Calculated properties

The reaction C2H3O2* + NH3 → AcOH + NH2* at a full inhibitor layer of acetic acid (bound by AcOH → C2H3O2* + ½ H2; 6.7 per nm²) on bare Cu(111) (1.48 nm² cell) was studied in r2SCAN+rVV10 (remark: this method missed its lab check on layers' densities and losses), where its ΔE_rxn (separated reactants → separated products, surface annealed) equals 0.74 eV.
the aq. reaction producing Ge(OH)(SiH₃)(OSiH₃)₂ + SiH₄ from H₂O + Ge(SiH₃)₂(OSiH₃)₂ (non-ionized species at 1 mol·L⁻¹ in pure water, solvent not modeled explicitly) was studied in ωB97M-V/SMD//B3LYP-D4 (remark: checked against only a few measurements), where its ΔG of reaction (25 °C) equals -41.9 kJ mol⁻¹ and its change in electronic energy on reaction equals -24.3 kJ mol⁻¹.
OH⁻ attack on SiH₂(SiH₃)–Br (molecular model of silicon after a halogen etch) in water with rupture of the Si–Br bond (1 M etchant, +3 explicit H2O, direct reaction, no adduct formed) was studied in r2SCAN-D4/SMD//B3LYP-D4 (remark: this method missed its lab check), where its Gibbs free energy of association of the separated reactants into the reactant complex at 25 °C equals 30.2 kJ mol⁻¹ and its ΔG(separated reactants → product complex) at 25 °C equals -97.7 kJ mol⁻¹.
α-PbO2-type TiO2 with 2 Ga for Ti and 1 O vacancy in 16 formula units (lowest arrangement found, stress-free) was studied in r2SCAN+rVV10 (remark: this method missed its lab check; these methods wrongly put other TiO2 phases below rutile; the α-PbO2-type cell's phonons weren't tested), where its total energy referenced to the rutile polymorph equals 8.9 meV per formula unit.
Mo(OH) adsorbed on Mo/N-terminated β-Mo2N(001) was studied in rev-vdW-DF2, where its minimum Mo-Mo bond length between adsorbate and surface equals 2.54 Å, its Mo–O bond length in the adsorbate equals 1.91 Å and its O–H bond length in the adsorbate equals 0.97 Å.
the reaction of AlCl₃ with SiH₂Cl₂ to form Al(SiHCl₂)Cl₂ and HCl in the gas phase was studied in transition-state theory with Eckart tunneling on PW6B95-D3(BJ)//ωB97X-D3(BJ) (remark: not checked against measurements), where its log10 of the high-pressure-limit rate constant (cm³ molecule⁻¹ s⁻¹) at 100 °C equals -36.3, its log10 of the high-pressure-limit rate constant (cm³ molecule⁻¹ s⁻¹) at 200 °C equals -31.7, its log10 of the high-pressure-limit rate constant (cm³ molecule⁻¹ s⁻¹) at 300 °C equals -28.6 and its log10 of the high-pressure-limit rate constant (cm³ molecule⁻¹ s⁻¹) at 400 °C equals -26.5.
Within DFT-PBEsol, polar orthorhombic (Pca21) ZrO2 with Ba on 3.12% of the cation sites and compensating vacancies on 1.56% of the O sites ((001) film at -1% biaxial strain, one quasi-random Zr31BaO63 cell, lowest unconstrained path found for polarization reversal in 32 formula units) (remark: not checked against measurements) is found to have a ferroelectric switching barrier of 27.9 meV per formula unit.
Within DFT (r2SCAN), an O atom (bonded to 4 In; 3.14 Å from the defect) at interstitial H (charge -1; as a hydroxyl; nearest metals Zn at 2.7 Å, In at 2.7 Å, In at 2.8 Å, Zn at 2.8 Å and In at 3.0 Å) in amorphous In-Zn oxide (In:Zn = 1:1) (remark: not checked against measurements; a learned potential made the glass; it may ionize in a larger cell; metals trap two of the electrons, and in HSE06 such forms are almost never as stable as charge +1; includes a lasting rearrangement of the glass; without the cell's charged background, about 0.2 eV higher per unit of positive charge; with the core hole its sign may differ) is found to have an initial-state O 1s core-level binding energy shift relative to the O average in the defect-free film of 0.03 eV and an initial-state oxygen 1s core-electron binding energy minus that of the same atom without the defect of 0.14 eV.
Within ωB97M-V/SMD//B3LYP-D4, the aqueous cleavage of the As-O bond of As(OH)2-OAs(OH)2 (a cluster model of the native oxide of a III-V compound of As) by water (in pure water, 3 extra waters treated explicitly, direct reaction without adduct formation, not the most favorable pathway found) (remark: this method missed its lab check) is found to have an activation free energy at 25 °C (largest rise from the reactants or any earlier minimum) of 87.1 kJ mol⁻¹.
Within r2SCAN+rVV10, CF₂ on the bare (110) surface of rutile SnO₂ (undissociated, 0.78 molecules/nm²) (remark: electrons probably enter the slab's conduction band, so it's sensitive to the cell and method; a lower structure may have been missed; a bond of the surface opens) is found to have a net Bader charge of the adsorbate of 1.06 e and a shift in the local vacuum level above the surface upon adsorption of -0.30 eV.
substitutional N on the O site in amorphous In-Ga-O (In:Ga = 1:5) (on a threefold-coordinated O site with Ga neighbors at 1.87, 1.91 and 1.92 Å in the pristine host) was studied in HSE06 (relaxed in HSE06) (remark: a learned potential made the glass; not checked against measurements, and a related check on crystals missed; one site in one model), where its (0/+1) charge transition level below the CBM equals 0.80 eV, its (-1/0) charge transition level below the CBM equals 0.67 eV, its (-1/+1) charge transition level above the VBM equals 2.48 eV, its (0/+1) charge transition level above the VBM equals 2.41 eV and its (-1/0) charge transition level above the VBM equals 2.54 eV.
the gas-phase dissociation CH2=NH → CH2 + NH (parent molecule: methanimine) was studied in r2SCAN-D4//ωB97X-D3(BJ) (remark: not checked against measurements), where its BDE(0 K) equals 6.31 eV.